Simulation summary

PbClBr in Pnma, In substituting for Pb, 1 in 8 / r2SCAN / substitution energy 1.3 eV
alpha-quartz SiO2 in P3221, Yb substituting for Si, 1 in 9 / PBEsol / cell length a 5.232 Å / lattice constant c 5.546 Å / average nearest-neighbor distance at the 4-coordinate dopant site 2.051 Å / relative change in volume per atom 8.593 %
A15 Mo3Ge, In_Mo defect, 1 out of 24 / HSE06 (remark: doubtful: it includes the strain energy of another functional's geometry) / substitution energy 3.0 eV
UNi4Pt in R3m / r2SCAN / density of states N(E) averaged over approximately EF ± 0.4 eV 1.158 states/eV per atom / GH 80.57 GPa / polycrystalline Young's modulus (Hill) 213.8 GPa / ω_max(Γ) of the simulation cell 375.8 cm⁻¹ / Poisson's ratio νH in the Hill approximation 0.327 / polycrystalline longitudinal sound velocity 4.818 km s⁻¹
(10-10) Al3PtY3Ge2 surface in P-62m, film thickness 12.0 Å / LDA / density of states N(E) averaged over approximately EF ± 0.2 eV 0.271 states/eV per atom
(100) ordered CdSe0.5Te0.5 surface in Pmn2_1, film thickness 4.5 Å / PBEsol / E_surf 0.3 J/m²
ordered AlAs0.6Sb0.4 in R3m / PET-MAD-S 1.6 (machine-learned potential) / volume 25 Å³/atom
Bi2STeI2 in Pm, two-dimensional structure, layer count 1 / rVV10 / formation enthalpy -0.5 eV/atom
ordered Hg0.4Zn0.6S0.8Se0.2 in Cm / PBEsol / hole effective mass mh* harmonically averaged over directions 0.207 mₑ / GH 24.75 GPa / polycrystalline Young's modulus (Hill) 66.16 GPa / Poisson's ratio νH in the Hill approximation 0.337 / polycrystalline longitudinal sound velocity 4.074 km s⁻¹
chalcopyrite cadmium tin phosphide in I-42d, Ca_Sn defect, 1 out of 10 / r2SCAN (remark: doubtful: the moment doesn't fit the electron count, so bands are partly filled on this k-mesh) / total magnetization of the cell 1.186 μ_B / maximum spin magnetic moment on a single atom 0.097 μ_B
MnYGe, (001) thin film, roughly 14 angstroms thick, using the ordered phase's crystallographic axes, outermost yttrium atoms replaced by lanthanum / PBEsol / magnetic moment 0.7 Bohr magnetons per atom
low-temperature orthorhombic NiLa2O4 / r2SCAN / magnetic moment 0.3 Bohr magnetons per atom
(010) InWO4 surface in Cmmm, film thickness 14.1 Å / HSE06 / work function 4.3 eV
FeCo4Ga3 in P4/mmm / r2SCAN / density of states N(E) averaged over approximately EF ± 0.4 eV 0.376 states/eV per atom / maximum spin magnetic moment on a single atom 3.057 μ_B
Ag3Au2 in I4/mmm, Li_Ag defect (next to 8 Ag and 4 Au), 1 out of 15 / HSE06 / substitution energy -0.7 eV
VHf3Se6Te2 in Pm, two-dimensional structure, 2L / r2SCAN+D3(BJ) (remark: doubtful: the run may have ended in a false, metastable or unconverged electronic or spin state) / cleaving energy 0.4 J/m²
(100) SnPd2U2 surface in P4/mbm, film thickness 7.4 Å / GAM (remark: doubtful: it includes the strain energy of another functional's geometry) / E_surf 1.1 J/m²
VWS4 in Pmma, two-dimensional structure, 2L / r2SCAN+D3(BJ) / calculated bandgap energy 0.0 eV
Ag2Au5Hf in Fmmm / MS1 / density of states N(E) averaged over approximately EF ± 0.4 eV 0.318 states/eV per atom
(100) Ni2ZrSi2 surface in P4/nmm, film thickness 3.8 Å / r2SCAN+rVV10 / calculated bandgap energy 0.0 eV
BiIn2Hg4Sr2Sb in Cm / LDA (VWN) / density of states N(E) averaged over approximately EF ± 0.4 eV 0.313 states/eV per atom
Au5Ga2Sn2 in P-1 / PBEsol / bulk modulus K 98 GPa
Zr2ZnN in R-3m, (11-20) surface, 6.5 Å film / PBEsol / E_surf 2.0 J/m²
(100) TiAg2MgS4 surface in I-4, film thickness 14.1 Å / LDA / CBM depth below vacuum 4.9 eV
Nb4SiC2 in Cmcm, neutral Vac_Nb defect (4-fold site), 42-atom host supercell / r2SCAN / density of states N(E) averaged over approximately EF ± 0.4 eV 0.377 states/eV per atom
Ir7Sc4Ge6 in Im-3m, Ga_Ge defect, 1 out of 12 / PBEsol / substitution energy 0.3 eV
(100) Pb4MgSe5 surface in C2/m, film thickness 6.1 Å / r2SCAN / VBM depth below vacuum 4.8 eV
Sb2Ga2O4SeS in I4mm / GAM / CBM effective mass 0.40 mₑ
Co7Ti4Ge6 in Im-3m, neutral H_i defect, 34-atom host supercell / PBEsol+U (remark: doubtful: the average over energy may be far from the value at the Fermi level itself, and can even change the other way) / density of states N(E) averaged over approximately EF ± 0.4 eV 0.741 states/eV per atom
BiSn5Cu5Au in P1, neutral Vac_Cu defect (site 3 of 5), 24-atom supercell, referenced to the pure elements / HSE06 (remark: doubtful: it includes the strain energy of another functional's geometry) / defect formation energy 0.3 eV
LaPb in I41/amd, (001) surface, 5.5 Å film / HSE06 (remark: doubtful: it includes the strain energy of another functional's geometry) / E_surf 0.5 J/m²
Nb2HfCN2 in I4mm / PBEsol / elastic constant C33 542.8 GPa / elastic constant C44 121.8 GPa / Poisson's ratio νH in the Hill approximation 0.261 / polycrystalline longitudinal sound velocity 7.184 km s⁻¹ / transverse wave speed cT in a polycrystalline solid 4.085 km s⁻¹ / elastic Debye temperature θD 606.9 K